First-principles data

With r2SCAN+rVV10, we obtain for RbPt2In3 (P4/nmm) a formation energy per atom of -0.46 eV per atom.
Calculations on ReUB₄ (No. 10) with r2SCAN yield an average volume per atom of 10.3 Å³/atom.
With r2SCAN, we obtain for Bi₃Cu₄Y₅ (No. 164) a crystal density of 7.40 g/cm3, a decomposition energy (negative if stable) of 61 meV atom⁻¹, a cohesive energy of 4.22 eV per atom and a Fermi-level density of states of 0.54 per eV per atom.
With r2SCAN+rVV10, we obtain for Sc₂TeSe₂ (No. 44) an average volume per atom of 25.7 Å³/atom.
With HSE06, we obtain for Rb₂O₂ (No. 189) a calculated E_g of 3.73 eV.
Calculations on the (101) Cu₂Mg₃ surface (No. 127) with r2SCAN yield a γ_surf of 1.11 J m⁻².
With HSE06, we obtain for Al₂GaKTe₄ (No. 15) a calculated E_g of 2.27 eV.
With r2SCAN, we obtain for Ti32Ga4Ge8As4O (Amm2) (no spin) a formation energy per atom of -0.65 eV per atom.
With r2SCAN, we obtain for SnGaPd (No. 216) a formation energy per atom of -0.39 eV per atom.
With r2SCAN+rVV10, we obtain for Zn₄Ni₃Ta₃Cs₆As₁₀ (No. 115) an average volume per atom of 27.0 Å³/atom.
Calculations on Al₂Cu₃Te₅ (No. 36) with r2SCAN yield a formation energy per atom of -0.34 eV per atom.
With r2SCAN, we obtain for the (100) Hf₂Tl₂O₅ surface (No. 2) a γ_surf of 0.07 J m⁻².
Calculations on In₂Mg₄CuAgS₈ (No. 6) with HSE06 yield a calculated smallest direct gap of 2.54 eV and a calculated E_gap with SO coupling of 2.53 eV.
With r2SCAN+rVV10, we obtain for a neutral Te vacancy in SrGeTe2 (R-3m) a total magnetic moment difference (cell with one vacancy minus perfect cell) of 0.00 μB.
With HSE06+D3, we obtain for ordered BSe₀.₅S₀.₅ (No. 8) a magnetization M of 0.00 μB/atom.
With r2SCAN, we obtain for the (112̄0) Al₃Pd₂Li surface (No. 164) a WF of 3.98 eV.
Calculations on the (101) MgS surface (No. 62) with r2SCAN yield a γ_surf of 0.59 J m⁻².
Calculations on V₂O₅ (No. 12) with r2SCAN+D4 yield a crystal density of 3.00 g/cm3 and a decomposition energy (negative if stable) of 52 meV atom⁻¹. Measurements on V2O5 (α, Pmmn) find a density of 3.4 g/cm³.
Calculations on Gd₂O₅C (No. 63) with r2SCAN yield a formation energy per atom of -2.99 eV per atom.
Calculations on NiAs-type MgTe with r2SCAN+rVV10 yield a surface energy weighted by Wulff facet area fractions of 0.56 J m⁻² and a 5 nm particle formation energy of -0.891 eV per atom.
With r2SCAN+rVV10, we obtain for Ru₂Ba₅O₉I₂ (No. 194) a maximum local magnetic moment of 1.41 μB, a J_s of 0.00 T and an E(lowest non-FM order) − E(FM) of -24 meV per magnetic atom.
Calculations on Mg2ZnTe3O12 (Pbcn) with HSE06 yield a calculated E_g of 3.78 eV.
With r2SCAN+rVV10, we obtain for Ru₃YO₉ (No. 36) an interlayer slip barrier per unit area of 1.44 meV/Å².
With r2SCAN, we obtain for Ta₇La₇LiIO₃₂ (No. 1) a mean sound velocity (Debye average) of 3.17 km/s, a maximum sound velocity over all directions of 6.21 km/s, a lowest elastic wave velocity along any direction of 2.22 km/s, an acoustic impedance Z (polycrystal) of 39.2 MRayl and a Cahill minimum thermal conductivity κ_min at room temperature of 0.96 W/m·K.